First-principles data

Si dangling bond backed by two Si and one O near the SiO$_2$/Si$_{0.75}$Ge$_{0.25}$(001) interface, with the Si$_{0.75}$Ge$_{0.25}$ strained to Si, 0.7 Å into the Si0.75Ge0.25 from interface 2, total charge 0, reaction: Si• + H2O → Si-OH + H
functional: DFT (r2SCAN)
remark: one path at one site in one model; the bonds that change differ from those named; the released atom ends up bonded, not free; only one step of a longer route, starting from an intermediate; not checked against measurements
transition-state energy, E$_{TS}$, with the bare neutral dangling bond and H$_2$O in the gas phase as the energy zero: 0.81 eV